According to rVV10, SrSiP2 (P3m1) has a density of 2.709 g/cm^3, a ⟨dNN⟩ of 2.395 angstrom, an a-axis lattice constant of 4.025 angstrom, a c-axis lattice parameter of 7.761 angstrom and a mean bond length between the Sr site and its 3 nearest neighbours of 2.805 angstrom.
At the DFT (PBEsol) level, ordered HgSe0.25Te0.75 (P-4m2, tetragonal) shows a ΔEf of -0.15 eV per atom.
According to r2SCAN meta-GGA, ScInN2 (C2/m) (+4.5% biaxial strain in the (001) plane, other dimensions held) has a ⟨dNN⟩ of 2.307 angstrom, a shortest In–X distance (X in the first shell) of 2.306 angstrom and a maximum first-shell In–neighbour separation r_max of 2.446 angstrom.
At the r2SCAN meta-GGA level, In3PAs2 (Pmm2, orthorhombic) ((001) in-plane biaxial strain of -2%) (remark: without LO-TO splitting) shows an ω_max(Γ) of 328 1/cm.
According to PET-OMat-S (machine-learned potential), NbWTi2O8 (Pm, monoclinic) ((100) in-plane biaxial strain of +2.4%) has a volume per atom of 11.7 Å3/atom.
At the DFT (PBEsol) level, ordered Hf0.2Zr0.8O2 (I4/m, tetragonal) ((001) in-plane biaxial strain of -1.5%) shows a lattice strain perpendicular to the (001) planes of 0.611 %.
At the DFT (PBE) level, sodium selenide (Na2Se) (P63/mmc, hexagonal) (under 0.5 GPa) shows a me* of 0.17 m_e.
According to WC, Mn4FeNiB4 (C2/m, monoclinic) (in the W4FeNiB4 lattice) has a net spin moment of 1.11 Bohr magnetons per atom.
According to DFT (PBEsol), Ta3NbO10 (Cm) (-0.75% biaxial strain in the (100) plane) has an elastic strain energy of 1.844 meV per atom and an average in-plane stress (tensile positive) of -2.390 GPa.
At the RPBE level, a 2D sheet of Bi2As4Se6Te3 shows an EA of 4.88 eV.
At the r2SCAN meta-GGA level, LaZnSbSe (P4/nmm) (remark: without LO-TO splitting) shows an ω_max(Γ) of 185 1/cm.
At the MEAM (force field) level, 3C-silicon carbide shows an energy per atom referenced to the R3m structure of -5.41 meV per atom.
According to DFT (PBE), strontium bromide iodide (SrIBr) (P4/nmm, tetragonal) (under 1 GPa) has a volume per atom of 37.7 Å3/atom.
According to PET-MAD-S 1.6 (machine-learned potential), ScPb2BiS6 (Fm-3m, cubic) has a ΔEf of -0.46 eV per atom.
At the DFT (PBEsol) level, Ba2CuS3 (P-6) (at 3 GPa) shows a net spin moment of 0.00 Bohr magnetons per atom.
At the DFT (PBE) level, TiNbGe2 (Amm2) (+1.5% biaxial strain in the (100) plane) shows a volume per atom of 17.1 Å3/atom.
At the DFT (PBE) level, MnCoNi2 (Pmmm, orthorhombic) (uniaxial strain ε = -0.75% along [010]) shows a volume per atom of 11.4 Å3/atom.
At the DFT (PBEsol) level, PbSiS3 (R3c) (-2% uniaxial strain along [0001]) shows an elastic strain energy of 0.430 meV per atom and a stress along the uniaxial loading direction (positive for tension) of -0.243 GPa.
According to TPSS, ScTlS2 (P63/mmc) (+1.2% biaxial strain in the (10-10) plane) has a hole effective mass (harmonic mean over directions) of 0.346 m_e, an elastic strain energy of 1.936 meV per atom and an average in-plane stress (tensile positive) of 1.292 GPa.
At the DFT (PBE) level, Pb6HgZnSe8 (P2/m, monoclinic) ((001) in-plane biaxial strain of +1.2%) shows a me* of 0.19 m_e.
According to MACE-MPA-0 (machine-learned potential), ZrNiGe2Si2 (F222, orthorhombic) has a ΔEf of -0.16 eV per atom.
At the MACE-MPA-0 (machine-learned potential) level, Ga (Cmce) (-2.4% uniaxial strain along [010]) shows a lowest ω_opt(Γ) (< 0 if imaginary) of 58.40 1/cm.
According to DFT (PBE), Ta3Co8Al (C2/m) has a shortest Ta–X distance (X in the first shell) of 2.515 angstrom and a maximum first-shell Ta–neighbour separation r_max of 2.820 angstrom.
According to MEAM (force field), omega-phase titanium (remark: without LO-TO splitting) has an ω_max(Γ) of 201 1/cm.
At the r2SCAN meta-GGA level, CdZn5S6 (P3m1, trigonal) (under 0.5 GPa) shows a volume per atom of 20.3 Å3/atom.
At the DFT-LDA level, PbCd5S2Se4 (Cm, monoclinic) (uniaxial strain ε = -0.75% along [010]) (remark: doubtful) shows a hole effective mass (harmonic mean over directions) of 1.017 m_e.
At the r2SCAN meta-GGA level, NbFe3 (Fm-3m, cubic) (in the NbW3 lattice) (remark: without LO-TO splitting) shows an ω_max(Γ) of 179 1/cm.
According to WC, MgAgP (Pnma, orthorhombic) ((001) in-plane biaxial strain of +1.5%) has a computed band gap of 0.00 eV.
At the HSE06@PBE level, lithium arsenide (Li3As) (P63/mmc, hexagonal) shows a computed smallest direct gap of 2.563 eV.
According to AM05, LiNbO3 (P4mm) has a ΔEf of -2.48 eV per atom. Experiment gives LiNbO3 (hexagonal, R3c) a formation enthalpy of -1365.2 kJ/mol, or -2.8299 eV/atom (298 K).
According to EAM (force field), PtNiCu2 (C2/m, monoclinic) ((010) in-plane biaxial strain of +1.5%) has an elastic strain energy of 4.434 meV per atom and an average in-plane stress (tensile positive) of 3.945 GPa.
According to PBE+D3(BJ), Hg3S2Se (I-4m2) (remark: doubtful) has a stiffness matrix element C44 of 18.09 GPa, a Hill-averaged Poisson ratio of 0.396, a longitudinal acoustic velocity (polycrystalline average) of 3.034 km/s, a transverse acoustic velocity vT in polycrystalline form of 1.257 km/s and a θD from the mean sound velocity of 140.6 K.